Calculations on breithauptite (nickel antimonide) [P63/mmc] with DFT-PBEsol yield an average DOS within approximately ±0.2 eV of the Fermi level of 0.503 states/eV per atom and a mean carrier speed at the Fermi energy of 6.154 10⁵ m/s.

With WC, we obtain for orthorhombic NiGe [Pnma] an average DOS within approximately ±0.2 eV of the Fermi level of 0.304 states/eV per atom.

Calculations on PbSrIr2O6 [P-6m2] with DFT (r2SCAN) yield an average DOS within approximately ±0.2 eV of the Fermi level of 0.460 states/eV per atom.

Calculations on hexagonal AlB2 (aluminum diboride) [P6/mmm] (+2.25% biaxial strain in the (10-10) plane) with rSCAN (remark: doubtful) yield an average DOS within approximately ±0.2 eV of the Fermi level of 0.122 states/eV per atom.

Calculations on tetragonal GeBiGaSe4 [I-4m2] with DFT-PBEsol yield an average DOS within approximately ±0.2 eV of the Fermi level of 0.302 states/eV per atom.

With DFT-PBEsol, we obtain for InVCSn [P3m1] (at 1.5 GPa) an average DOS within approximately ±0.2 eV of the Fermi level of 0.647 states/eV per atom, a spin polarisation of the electronic states near the Fermi level of 20.30 % and a maximum local spin moment of 0.259 Bohr magnetons.

With DFT (LDA), we obtain for NiSi2 [Fm-3m] (-2% uniaxial strain along [110]) an average DOS within approximately ±0.2 eV of the Fermi level of 0.294 states/eV per atom and a mean carrier speed at the Fermi energy of 6.567 10⁵ m/s.

With DFT-PBE, we obtain for FePtNi2 [Pmm2] (-3% biaxial strain in the (001) plane) an average DOS within approximately ±0.2 eV of the Fermi level of 0.861 states/eV per atom, a spin polarisation of the electronic states near the Fermi level of -55.77 %, a maximum local spin moment of 3.008 Bohr magnetons and an average in-plane stress (tensile positive) of -9.389 GPa.